First-principles data

triclinic AsH2O10PZn4 [P1, #1]; revTPSS (remark: doubtful: it includes the strain energy of another functional's geometry); alloy formation enthalpy from the P-1 parent compounds HZn2PO5 and HZn2AsO5 2.263 meV/atom